Simulation summary

formula; symmetry; theory; calculated min. direct gap [eV]
PbSn3Te4; Pm-3m, #221; HSE06; 0.250